Simulation summary

Formula	Symmetry	System	Theory	Remark	Pair binding energy (positive when binding is favorable) [eV]
Cu (copper)	Fm-3m, No. 225	interstitial N paired with Ta substituting for Cu, 108-site cell, d_pair = 4.11 Å, 1 host neighbor in common, CN(N–Cu) = 6	PBEsol on rescaled r2SCAN geometries	not checked against measurements; may not be converged with the k-mesh	0.024